Formula	Space group	Case	Functional	Remark	Conduction band minimum below the vacuum level [eV]
(010)-oriented monoclinic Pb3CdSSe3 surface	Cm	t_film = 6.3 Å	DFT-LDA	-	4.38
monoclinic RbZnI3 (rubidium zinc iodide)	C2/m	(001) slab, t_film = 11.7 Å	DFT-LDA	-	2.46
monoclinic ScO2 (scandium oxide)	C2/m	(010) slab, t_film = 5.0 Å	HSE06 hybrid DFT	-	1.48
Y2NiZnO6	R-3	(11-20) surface, 8.1 Å film	r2SCAN+rVV10	-	5.90
monoclinic Mg2ZnN2 (magnesium zinc nitride)	C2/m	(100) slab, t_film = 13.9 Å	HISS	-	3.03
Ni2PtF8	C2/m	(100) surface, 9.2 Å film	HISS	not the ground state	4.45
(010)-oriented orthorhombic Y2S2Se surface	Immm	t_film = 10.7 Å	DFT-LDA	-	4.23
cubic ZnO2 (zinc oxide)	Pa-3	(001) slab, t_film = 7.3 Å	WC	-	3.16